Simulation summary

crystal, theory, breaking Rh-H bond distance at the TS [Å], "ν‡ (magnitude of the imaginary frequency, fixed slab) [cm^-1]", total net Bader charge of the adsorbed species in the TS geometry [e], ZPE difference between transition state and initial state [eV]
RhHCl2* → RhCl2* + H* on Rh(111), rev-vdW-DF2, 1.99, 229, -0.56, -0.03
scission of RhH* into Rh* and H* on a RhAl(110) surface exposing both Al and Rh, rev-vdW-DF2, 2.60, 214, -1.10, -0.03